Computed values

Si(110):H, reaction GeH3SiH3(g) + H* → SiH3* + GeH4(g) (exchange with a surface group; the molecule's Si atom gives one of its own H atoms to the leaving group, and takes the surface's) at a surface Si atom, 1.25 nm² cell by HSE06-D3(BJ)//r2SCAN+rVV10 with a ωB97M-V cluster correction (remark: not checked against measurements) => E$_{act}$ (adsorbed reactants → TS) 2.01 eV, energy of the transition state with respect to the infinitely separated reactants 1.69 eV, transition-state energy relative to the adsorbed products 2.00 eV, overall energy barrier including desorption (largest rise from any state to a subsequent one) 2.01 eV